Within r2SCAN+rVV10 on rescaled rev-vdW-DF2 geometries, one Pd atom filling a single Ni vacancy 5.0 Å beneath the Ni/Si-terminated (010) facet of NiSi (crystal axes b, a, c in order of increasing length) (remark: the same calculation in rev-vdW-DF2 missed its lab check on pure metals) is found to have a Pd_Ni defect formation energy (μ_Pd from solid Pd, μ_Ni from ferromagnetic bulk Ni) of 0.25 eV.
Within r2SCAN+rVV10//rev-vdW-DF2, the reaction Co(EtCp)2(g) + 4 chd(g) → Co(s) + 19/3 C6H6(g) + 6 H2(g) (chd: 1,3-cyclohexadiene) (remark: this method missed its lab check, putting depositions too far uphill) is found to have a reaction energy from total electronic energies of 0.14 eV, a Δ<sub>r</sub>G at 200 °C, p<sub>i</sub> = 1 bar for every gas of -5.17 eV, a Δ<sub>r</sub>G at 300 °C, p<sub>i</sub> = 1 bar for every gas of -6.02 eV and a Δ<sub>r</sub>G at 400 °C, p<sub>i</sub> = 1 bar for every gas of -6.89 eV.